r2SCAN predicts that Sc3S4 (I4/mmm) has a cell parameter a of 5.191 Å and a unit-cell parameter c of 10.28 Å. r2SCAN gives Ga substituting for Ag in delafossite AgAlO2 (R-3m) (1 in 7) a cell parameter a of 2.871 Å, a unit-cell parameter c of 18.48 Å, an average of the 2 shortest interatomic distances from the doping site of 2.168 Å and a volume change per atom of -0.020 %. MEAM (force field) predicts that PdV(110) surface (Pnma) (5.9 Å thick layer) has a surface energy σ of 2.34 J m-2. DD-RSH-CAM predicts that Nb-site Hf in palmierite-type Ba₃Nb₂O₈ (1-in-4 replacement) has a calculated largest gap near EF of 4.469 eV, a total magnetization of the cell of 1 μB and a highest spin magnetic moment among all atomic sites of 0.386 μB.